Simulation summary

compound	system	functional	remark	result
antipolar orthorhombic (Pbca) ZrO₂ doped with 18.8 cat.% Tb, charge-compensated by oxygen vacancies on 4.69% of the O sites	relaxed lattice parameters and positions (zero stress), one Zr₂₆Tb₆O₆₁ SQS, no configurational averaging	r²SCAN+rVV10	the antipolar phase is strongly distorted; a more distorted form of the stress-free antipolar phase is lower	Q_Bader(Tb), mean 2.20 e; Q_Bader(Zr), mean 2.68 e; Q_Bader(O), mean -1.36 e
antipolar orthorhombic (Pbca) HfO2 with Tb on 6.25% of the cation sites and compensating vacancies on 1.56% of the O sites	stress-free, one quasi-random Hf30Tb2O63 cell	r²SCAN+rVV10	-	Q_Bader(Tb), mean 2.21 e; Q_Bader(Hf), mean 2.73 e; Q_Bader(O), mean -1.37 e